* rhombohedral CdAlSbS (R3m), (11-20) face, 10.6 Å slab: HISS EA 3.64 eV
* monoclinic SnGe2SeTe2 (Cm), (010) face, 4.2 Å slab: LAK EA 3.81 eV
* monoclinic Hf2Zr2SnS10 (C2/m), 2D sheet, layer number N = 1: TM EA 5.42 eV
* rhombohedral ordered In0.6Al0.4Sb (R3m), (11-20) face, 9.0 Å slab: GGA-PBEsol EA 4.00 eV
* orthorhombic Cs2HgClBr3 (Immm), (100) face, 5.4 Å slab: HISS+SOC EA 3.27 eV
* trigonal NaLi2LaP2 (P-3m1), (10-10) face, 11.1 Å slab: r²SCAN EA 3.09 eV
* tetragonal Li2TlAsS4 (I-42m), (100) face, 9.9 Å slab: r²SCAN+SOC EA 4.12 eV
* orthorhombic InCu3O2 (Cmce), (110) face, 9.2 Å slab: N12 EA 3.80 eV
* orthorhombic KLi2Sb (Pmmn), (010) face, 14.0 Å slab: HISS+SOC EA 1.69 eV
* tetragonal Fr2AsOF5 (I4mm), (100) face, 9.5 Å slab: LDA EA 2.86 eV
* ordered InSe0.75S0.25, 2D sheet: HISS (remark: doubtful) EA 4.16 eV
* monoclinic In5N2P3 (Cm), (010) face, 7.8 Å slab: optB88-vdW EA 4.42 eV
* monoclinic Ge3SSeTe (Cm), (010) face, 4.0 Å slab: GGA-PBEsol EA 3.97 eV
* monoclinic Bi2In2Sb2Te9 (C2/m), 2D sheet, layer number N = 1: rVV10 EA 4.95 eV
* orthorhombic ordered SnSe1.5Te0.5 (Pmn21), 2D sheet, 2-layer: HSE06+D3(BJ) (remark: doubtful) EA 4.96 eV
* vacancy-ordered double perovskite Cs2ZrCl6, (111) face, 12.0 Å slab: TPSS EA 2.95 eV
* tetragonal ordered InP0.4As0.6 (I-4m2), (100) face, 8.5 Å slab: GGA-PBEsol EA 4.05 eV
* orthorhombic Te2SeO7 (Pmn21), 2D sheet, 2-layer: rVV10 EA 5.49 eV
* monoclinic ordered Hf0.6Zr0.4SSe (Cm), 2D sheet, layer number N = 1: TASK EA 4.75 eV
* Sr2ZnPAs (P21/m), (100) surface, 21.1 Å film: r²SCAN+rVV10 EA 2.38 eV
* orthorhombic AgCoF4 (Cmmm), (010) face, 14.5 Å slab: HSE (remark: not the ground state) EA 5.92 eV
* CaFeO2Cl (C2/m), (100) surface, 14.1 Å film: r²SCAN (remark: not the ground state) EA 5.10 eV
* triclinic ordered In0.25Ga0.75P0.25As0.75 (P1), (010) face, 4.0 Å slab: GGA-PBEsol EA 3.69 eV
* orthorhombic PbSnTe2 (Amm2), 2D sheet, layer number N = 1: r²SCAN+rVV10 (remark: doubtful) EA 3.06 eV